{"compound": "Pb₃S₂Sn₂Te₃", "space_group": "No. 8", "method": "PET-OMAD-S (machine-learned potential)", "volume [Å³/atom]": 29.3}
{"compound": "HgZn3Se4", "space_group": "P3m1", "system": "(11-20) surface, 8.1 Å film", "method": "optB88-vdW", "remark": "doubtful: it includes the strain energy of another functional's geometry", "surface energy per unit area [J/m^2]": 0.38}
{"compound": "Nb₄Ru", "space_group": "No. 166", "method": "revTPSS", "calculated bandgap energy [eV]": 0.00}
{"compound": "Ge₃NiPt₂Ti₃", "space_group": "No. 44", "method": "MACE-MPA-0 (machine-learned potential)", "volume [Å³/atom]": 17.2}
{"compound": "SrCuMnSe3", "space_group": "P21/m", "system": "(010) surface, 7.8 Å film", "method": "HSE06", "work function [eV]": 4.56}
{"compound": "CCoLa", "space_group": "No. 131", "system": "neutral H at an interstitial site (Hᵢ), supercell of 24 atoms", "method": "LDA", "density of electronic states g(E) within roughly 0.4 eV on either side of the Fermi level [states/eV per atom]": 0.699}
{"compound": "CdCuSc₃Si₂Zn₂", "space_group": "No. 38", "method": "MS2", "calculated bandgap energy [eV]": 0.00}
{"compound": "PbMn2Cl6", "space_group": "P-31m", "method": "HISS", "magnetization M [μB per atom]": 1.11}
{"compound": "AuCu₂Mg₃Y₃", "space_group": "No. 189", "system": "(101̄0) surface plane, 12.8 Å thick film", "method": "r2SCAN", "average nearest-neighbour interatomic distance [Å]": 2.801, "distance between the top and bottom atomic planes of the slab [Å]": 11.44, "minimum nearest-neighbour distance [Å]": 2.680}
{"compound": "Ba3SrMg8", "space_group": "R3m", "system": "Li substituting for Mg (site 4 of 4), 1 in 32", "method": "r2SCAN+SOC", "density of electronic states g(E) within roughly 0.4 eV on either side of the Fermi level [states/eV per atom]": 0.832}
{"compound": "SSe₂Te₃Zn₆", "space_group": "No. 8", "method": "HSE06", "lattice constant a [Å]": 21.62, "unit cell dimension b [Å]": 4.163, "length of lattice vector c [Å]": 7.205}
{"compound": "Ag4Zn3", "space_group": "Cmmm", "method": "OFR2", "density of electronic states g(E) within roughly 0.4 eV on either side of the Fermi level [states/eV per atom]": 0.335}
{"compound": "La₂RhSn₄", "space_group": "No. 38", "method": "HSE06", "density of electronic states g(E) within roughly 0.2 eV on either side of the Fermi level [states/eV per atom]": 0.413}
{"compound": "Cd₆STe₅", "space_group": "No. 21", "system": "neutral S-on-Te antisite defect (STe) (site 1 of 3), 24-atom simulation cell, with respect to the elemental phases", "method": "mBEEF", "remark": "doubtful: it includes the strain energy of another functional's geometry", "ΔE_f [eV]": -0.20}
{"compound": "AlBa", "space_group": "No. 166", "system": "Si incorporated on the Al sublattice (SiAl), 1 in every 14 substituted", "method": "PET-OMAD-S (machine-learned potential)", "substitution energy [eV]": -0.53}
{"compound": "TaNbVW", "space_group": "F-43m", "system": "(110) surface, 11.2 Å film", "method": "PBEsol", "work function [eV]": 4.76}
{"compound": "BaSrInGaO5", "space_group": "Cm", "method": "WC", "remark": "doubtful: it includes the strain energy of another functional's geometry", "heat of formation [eV per atom]": -2.25}
{"compound": "GdCuGa3", "space_group": "I4mm", "system": "(100) surface, 6.1 Å film", "method": "PBEsol", "surface energy per unit area [J/m^2]": 1.30}
{"compound": "Al₂C₂CrTa₃", "space_group": "No. 156", "system": "neutral vacant Cr site (VCr), 32-atom simulation cell, with respect to the elemental phases", "method": "HSE06", "remark": "doubtful: it includes the strain energy of another functional's geometry", "ΔE_f [eV]": 0.89}
{"compound": "CoGa2", "space_group": "Fddd", "method": "HSE06", "calculated bandgap energy [eV]": 0.00}
{"compound": "Al₂Mo₃Ti₃", "space_group": "No. 155", "method": "HSE06", "density of electronic states g(E) within roughly 0.4 eV on either side of the Fermi level [states/eV per atom]": 0.722}
{"compound": "InSe₂", "space_group": "No. 12", "system": "nanosheet, N = 3 layers", "method": "HLE16", "electron affinity χ [eV]": 6.28}
{"compound": "NbSi₂Ta₂", "space_group": "No. 127", "system": "(100) surface plane, 13.4 Å thick film", "method": "LDA", "remark": "doubtful: it includes the strain energy of another functional's geometry", "surface energy per unit area [J/m^2]": 2.90}
{"compound": "Sr2Mg4Sn3Ge", "space_group": "C222", "system": "As substituting for Sn (4-fold site), 1 in 9", "method": "r2SCAN", "density of electronic states g(E) within roughly 0.4 eV on either side of the Fermi level [states/eV per atom]": 0.248}